Calculated properties

When gaseous GaBr (name: gallium monobromide) is calculated with binary-encounter-Bethe (BEB) theory on Hartree-Fock orbitals with an ωB97M-V threshold (remark: not checked against measurements), the total electron impact ionisation cross-section at 70 eV is 7.48 Å², the total electron impact ionisation cross-section at 100 eV is 6.99 Å², the total electron impact ionisation cross-section at 200 eV is 5.34 Å², the total electron impact ionisation cross-section at 500 eV is 3.18 Å² and the total electron impact ionisation cross-section at 1000 eV is 1.98 Å². We ran r2SCAN meta-GGA on the (111)[1-10] symmetric tilt grain boundary in C11b WSi2 (remark: not checked against measurements) and found that its GB energy is 2.053 J/m2 and its ΔV/A is 0.29 Å. We ran ωB97M(2)//PBE0-D3(BJ) on the gas-phase reaction Mo(PF3)6 → Mo(PF3)5 + PF3 (remark: the same calculation in ωB97M-V missed its lab check) and found that its reaction enthalpy at 298 K is 189.9 kJ mol⁻¹. We ran PBE0-D3(BJ)/SMD//B3LYP-D4 on the aqueous reaction H2O + Hf(OH)3(NHHf(OH)3) → Hf(OH)3(NH2) + Hf(OH)4 (undissociated molecules at 1 mol/L in pure water, no explicit solvent) (remark: checked against only a few measurements) and found that its Gibbs free energy of reaction at 25 °C is -54.0 kJ mol⁻¹. We ran scalar-relativistic r²SCAN on a free pair of neutral beryllium and lead atoms (lowest electronic state found, relative to the separate atoms) (remark: not checked against measurements) and found that its pair potential V(r) at r = 0.15 Å is 9429.3 eV, its pair potential V(r) at r = 0.2 Å is 5252.3 eV, its pair potential V(r) at r = 0.25 Å is 3263.5 eV, its pair potential V(r) at r = 0.3 Å is 2162.2 eV, its pair potential V(r) at r = 0.35 Å is 1481.3 eV and its pair potential V(r) at r = 0.4 Å is 1044.0 eV. We ran HSE06 on r²SCAN+rVV10 geometries on antipolar orthorhombic (Pbca) ZrO2 with Gd on 6.25% of the cation sites and compensating vacancies on 1.56% of the O sites (clamped to the polar phase's (111) plane at +1% biaxial strain, in its own lowest orientation, one quasi-random Zr30Gd2O63 cell) (remark: not checked against measurements; 4f levels left out) and found that its shift of the highest occupied level from its position in the polar Pca2_1 film, using anion alignment is -0.09 eV and its conduction band minimum relative to that of the polar Pca21 film (aligned at the anions) is -0.13 eV. When the reaction Al(C2H5)(Cp)* → Al(C2H5)* + (Cp)* on Al/Rh-terminated RhAl(110) is calculated with harmonic transition-state theory on optB88-vdW//rev-vdW-DF2 (remark: the same calculation in rev-vdW-DF2 missed its lab check on barriers), the log10 of the forward rate coefficient in s⁻¹ at 200 °C is 11.1, the log10 of the forward rate coefficient in s⁻¹ at 300 °C is 11.5, the log10 of the forward rate coefficient in s⁻¹ at 400 °C is 11.8 and the log10 of the backward rate constant in site⁻¹ s⁻¹ at 300 °C and unit coverages is 10.0. We ran transition-state theory on HSE06-D3(BJ)//r²SCAN+rVV10 on MoCl5 adsorbed on a full inhibitor layer of acetic acid (bound by AcOH + OH* → C2H3O2* + H2O; 3.9 per nm²), less one molecule per cell, on a-Ta2O5 (4.7 OH/nm²) (1.27 nm² cell, gas at 10 Pa) (remark: not checked against measurements; one patch of a glass that a learned potential made; the slab has a lower form; with estimated vibrations) and found that its log10 of the equilibrium fractional coverage of the molecular (non-dissociated) precursor state at 400 °C, ignoring its reactions is -0.1. We ran binary-encounter-Bethe (BEB) theory on Hartree-Fock orbitals with an ωB97M-V threshold on gaseous TaCl4Br (name: bromotetrachlorotantalum) (remark: not checked against measurements; Hartree-Fock's electronic state may differ from DFT's) and found that its total electron impact ionisation cross-section at 100 eV is 18.2 Å², its total electron impact ionisation cross-section at 200 eV is 14.2 Å², its total electron impact ionisation cross-section at 500 eV is 8.17 Å² and its total electron impact ionisation cross-section at 1000 eV is 4.92 Å². When a full inhibitor layer of imidazole (bound by imidazole → C3H3N2* + ½ H2) on clean TiN (100) facet (1.78 nm² cell, 3.9 molecules per nm²) is calculated with rev-vdW-DF2//r²SCAN+rVV10 (remark: r2SCAN+rVV10 missed its lab check on layers' densities and losses), the mean energy of reaction per molecule is -0.90 eV and the ΔE_rxn for re-adsorbing the most weakly bound molecule is -1.09 eV. When gaseous CF3OCF3 (name: bis(trifluoromethyl) ether) is calculated with ωB97M-V//ωB97X-D3(BJ) (remark: not checked against measurements; spin-contaminated), the E(neutral) − E(anion) at the optimised anion geometry (weakly bound fragments) is 4.96 eV. When a Zn atom (bonded to 3 O; to 4 O without the defect; 1.73 Å from the defect) at an O vacancy (charge 0; the missing O was bonded to 1 In, 1 Ga and 2 Zn; nearest metals Ga at 1.5 Å, Zn at 1.7 Å, In at 2.3 Å, Zn at 2.6 Å and Zn at 3.3 Å) in InGaZnO4 in the amorphous state is calculated with r2SCAN meta-GGA (remark: such values missed their lab check; a learned potential made the glass), the ⁶⁷Zn quadrupolar coupling constant C_Q is 11.6 MHz and the asymmetry parameter η of the electric field gradient tensor is 0.70. We ran GGA-PBEsol on silicon replacing rhodium at the pure edge (1/2)⟨110⟩ dislocation in cubic Rh (Fm-3m, cubic) (Burgers vector 1/2⟨110⟩, line along ⟨112⟩, glide plane (111), one defect per 9.3 Å of line) and found that its nearest-neighbor distance of Si at the dislocation core is 2.44 Å, its q_Löwdin(Si) at the dislocation core is -0.20 e, its core-centre distance of the minimum-energy site is 4.1 Å and its percentage excess in Voronoi volume at its preferred site in the pristine core is -2.3 %. We ran PBEsol ΔSCF on r²SCAN geometries on As on N's site next to a vacancy of N in wurtzite GaN (P63mc) (charge -1, atom: As with 4 Ga at 2.27 to 2.33 Å, part of the defect) (remark: such values missed their lab check) and found that its As 3d BE shift referenced to the arsenic-on-gallium defect with charge +2 is -4.95 eV. When the formation of surface-bound Al(CH3CH(CH2)CH3)Cl and CH3CH(CH2)CH3 species from adsorbed Al(CH3CH(CH2)CH3)2Cl on the (111) face of Al3Sc terminated by aluminum and scandium is calculated with RPBE//rev-vdW-DF2 (remark: this method puts whole depositions too far uphill), the ΔrE for separately adsorbed species is -0.06 eV. When the etch step (*O)3TiF + HCl(g) → (*O)2TiClF···*OH (HCl adding across the Ti-O back bond; Ti in place of the reacting Si atom) on α-cristobalite SiO2(101) at a single-silanol coverage of 4.9 groups/nm² (1.63 nm² cell) is calculated with r²SCAN+rVV10 (remark: this method missed its lab check on barriers), the ΔE‡ relative to the adsorbed reactants is 0.54 eV, the ΔETS vs. isolated reactants is 0.04 eV and the activation energy of the reverse reaction is 0.45 eV. When gaseous Zn(acac)2 (name: bis(acetylacetonato)zinc) is calculated with binary-encounter-Bethe (BEB) theory on Hartree-Fock orbitals with an ωB97M-V threshold (remark: not checked against measurements), the total electron impact ionisation cross-section at 10 eV is 0.559 Å², the total electron impact ionisation cross-section at 12 eV is 1.35 Å², the total electron impact ionisation cross-section at 15 eV is 3.06 Å², the total electron impact ionisation cross-section at 20 eV is 8.40 Å², the total electron impact ionisation cross-section at 30 eV is 17.4 Å² and the total electron impact ionisation cross-section at 50 eV is 26.1 Å². We ran PBE0-D3(BJ)//ωB97X-D3(BJ) on the gas-phase dissociative ionization e⁻ + GaMe(NCO) → Ga(NCO) + CH3⁺ + 2 e⁻ (remark: not checked against measurements) and found that its thermochemical threshold at 0 K is 10.96 eV. We ran RPBE + a wind-force scattering model on the jump of one matrix zirconium atom into an adjacent vacant zirconium site in orthorhombic ZrSi (Cmcm, orthorhombic) (3.38 Å jump with fractional vector -0.5, -0.21, -0.5) (remark: the same calculation in r2SCAN missed its lab check; its sign is often wrong in transition metals) and found that its electromigration wind-force coefficient K, Z*_wind × ρ, with j parallel to the jump vector (negative = force in the direction of electron flow) is 162 uOhm cm. We ran r2SCAN meta-GGA on Ag on Hf's site in HfZrO4 (Pc) (an ordered alloy, in its lowest form at each charge) (remark: not checked against measurements) and found that its relaxation volume (charge state -3, electron reservoir at the VBM) is 12.8 Å³, its trace of the relaxation volume tensor for q = -3, EF at the CBM is 6.5 Å³, its gradient of formation energy against tensile biaxial strain, (001) plane, charge -3, p-type limit (EF at VBM) is -178 meV/% and its first derivative of the defect formation energy with respect to tensile strain, [100] uniaxial stress, q = -3, Fermi level pinned at the top of the valence band is -4 meV/%. When a N–O defect pair (N_Si–O_i) in diamond cubic Si (Fd-3m, cubic) (charge 0, C1 symmetry, local vibrational mode: the 3rd highest of 4) is calculated with RPBE at r²SCAN's lattice, the harmonic vibrational frequency (64-site supercell, single k-point) is 646 cm-1. When an intermediate in the gas-phase formation of SiHBr3 and AlH2Br from SiBr4 and AlH3 via ligand exchange (singlet, with both the old and the new bonds) is calculated with PW6B95-D3(BJ)//ωB97X-D3(BJ) (remark: not checked against measurements), the ΔH(298 K) relative to separated reactants is -9.6 kJ mol⁻¹. We ran GGA-PBEsol on monoclinic (P21/c) HfO2 with Gd on 12.5% and Ge on 6.25% of cation sites and compensating vacancies on 3.12% of O sites (stress-free, one quasi-random Hf26Gd4Ge2O62 cell) (remark: not checked against measurements; a more distorted form of the stress-free monoclinic phase is lower) and found that its smallest of the three pseudocubic lattice parameters is 5.135 Å, its bpc (apc ≤ bpc ≤ cpc) is 5.168 Å and its largest of the three pseudocubic cell lengths is 5.340 Å. When H loss from cyclo[C(CHCH)CHCHCHCHCH]* to the surface, giving cyclo[C(CHC)CHCHCHCHCH]* + H*, on Ru(0001) is calculated with harmonic transition-state theory on optB88-vdW//rev-vdW-DF2 (remark: the same calculation in rev-vdW-DF2 missed its lab check on barriers), the log10 of the forward rate coefficient in s⁻¹ at 200 °C is 9.9, the log10 of the forward rate coefficient in s⁻¹ at 300 °C is 10.5, the log10 of the forward rate coefficient in s⁻¹ at 400 °C is 10.9 and the log10 of the backward rate constant in site⁻¹ s⁻¹ at 300 °C and unit coverages is 7.9.